Calculated properties

r2SCAN+SOC predicts that the (110) Au3Ca2Sr surface [P4/mmm] (slab thickness = 12.9 Å) (remark: doubtful: it includes the strain energy of another functional's geometry) has a surface energy of 0.67 J/m2. r2SCAN meta-GGA predicts that the (101) Al5Rh4Ru surface [P4/mmm] (slab thickness = 8.7 Å) has a surface energy of 2.87 J/m2. DFT (PBEsol) gives the (010) BiTl5Se4 surface [C2/m] (slab thickness = 6.4 Å) a surface energy of 0.37 J/m2. r2SCAN meta-GGA predicts that the (0001) surface of Ta2Mo3 [R-3m] (4.6 Å film) has a surface energy of 3.47 J/m2. r2SCAN meta-GGA gives the (100) MnV2Ti surface [Immm] (slab thickness = 8.8 Å) (remark: doubtful) a surface energy of 2.17 J/m2. HSE06 hybrid DFT gives the (11-20) CdScCsCl6 surface [P312] (slab thickness = 13.3 Å) a surface energy of 0.15 J/m2. MACE-MPA-0+D3(BJ) (machine-learned potential) predicts that the (010) GaCdAgTe3 surface [Cm] (slab thickness = 4.4 Å) has a surface energy of 0.34 J/m2. PET-OMAD-S (machine-learned potential) gives the (110) Ta2S3 surface [P21/m] (slab thickness = 11.4 Å) a surface energy of 1.64 J/m2. HSE06 hybrid DFT gives the (100) surface of MgSnN2 [Pna21] (11.8 Å film) a surface energy of 1.76 J/m2. PET-OMat-S (machine-learned potential) predicts that the (110) Al2IrCr surface [Fm-3m] (slab thickness = 6.4 Å) has a surface energy of 1.63 J/m2. HSE12 gives the (110) Ni2HfTe3 surface [C2/m] (slab thickness = 11.2 Å) (remark: doubtful: it includes the strain energy of another functional's geometry) a surface energy of 0.32 J/m2. HSE06 hybrid DFT predicts that the (100) surface of ZrTiSn [I4/mmm] (7.9 Å film) (remark: doubtful: it includes the strain energy of another functional's geometry) has a surface energy of 1.91 J/m2. PET-OMat-S (machine-learned potential) predicts that the (100) surface of CoNi3Cu2 [Pmn21] (6.2 Å film) has a surface energy of 2.16 J/m2. r2SCAN+rVV10 gives the (001) NiYO3 surface [Pnma] (slab thickness = 7.7 Å) (remark: doubtful: it includes the strain energy of another functional's geometry) a surface energy of 1.78 J/m2. PET-MAD-S 1.6 (machine-learned potential) predicts that the (100) PtLi2F6 surface [P42/mnm] (slab thickness = 4.6 Å) has a surface energy of 1.19 J/m2. optPBE-vdW gives the (100) surface of CeCoGe3 [I4mm] (8.5 Å film) (remark: doubtful: it includes the strain energy of another functional's geometry) a surface energy of 1.03 J/m2. r2SCAN+rVV10 gives the (100) Ga5Mn2 surface [P4/mbm] (slab thickness = 8.7 Å) (remark: doubtful: it includes the strain energy of another functional's geometry) a surface energy of 1.28 J/m2. DFT (PBEsol) predicts that the (11-20) surface of Ti4GaGeN2 [P-6m2] (7.5 Å film) has a surface energy of 2.26 J/m2. MACE-MPA-0 (machine-learned potential) predicts that the (110) Zr5C2N3 surface [I4/mmm] (slab thickness = 4.6 Å) has a surface energy of 1.69 J/m2. HSE06 hybrid DFT gives the (100) BiTi2Hf2Sb surface [I4mm] (slab thickness = 4.0 Å) (remark: doubtful: it includes the strain energy of another functional's geometry) a surface energy of 1.63 J/m2. TPSS gives the (100) ordered Mg0.4Cd0.6Te surface [Imm2] (slab thickness = 9.2 Å) (remark: doubtful: it includes the strain energy of another functional's geometry) a surface energy of 0.24 J/m2. DFT (PBEsol) gives the (101) Al5CuRh4 surface [P4/mmm] (slab thickness = 11.6 Å) a surface energy of 2.73 J/m2. r2SCAN meta-GGA gives the (100) RuYSb2 surface [P4/nmm] (slab thickness = 13.0 Å) a surface energy of 1.13 J/m2. vdW-DF2 predicts that the (010) AlNiCa surface [Pbcm] (slab thickness = 3.7 Å) (remark: doubtful: it includes the strain energy of another functional's geometry) has a surface energy of 0.99 J/m2. PET-OMAD-S (machine-learned potential) predicts that the (101) In2Ti4Hf2C surface [I4/mmm] (slab thickness = 14.7 Å) has a surface energy of 1.59 J/m2. rev-vdW-DF2 gives the (001) surface of Ba2CuO4 [I4/mmm] (6.4 Å film) (remark: doubtful: it includes the strain energy of another functional's geometry) a surface energy of 0.49 J/m2. DFT-LDA predicts that the (110) InNb3 surface [P4/mmm] (slab thickness = 7.2 Å) (remark: doubtful: it includes the strain energy of another functional's geometry) has a surface energy of 2.18 J/m2. SCAN+rVV10 predicts that the (100) surface of KLiZnTe2 [C2/m] (12.0 Å film) (remark: doubtful: it includes the strain energy of another functional's geometry) has a surface energy of 0.41 J/m2. SevenNet-l3i5 (machine-learned potential) predicts that the (100) In2BSb3 surface [I-4m2] (slab thickness = 8.5 Å) has a surface energy of 0.31 J/m2. HSE06 hybrid DFT predicts that the (11-20) MoTi3C3N surface [R3m] (slab thickness = 6.0 Å) (remark: doubtful: it includes the strain energy of another functional's geometry) has a surface energy of 3.28 J/m2. optPBE-vdW predicts that the (010) surface of TaNb3Mo [P-1] (10.3 Å film) (remark: doubtful: it includes the strain energy of another functional's geometry) has a surface energy of 2.52 J/m2. HISS predicts that the (111) RhMn3 surface [Pm-3m] (slab thickness = 4.1 Å) (remark: doubtful: it includes the strain energy of another functional's geometry) has a surface energy of 2.94 J/m2.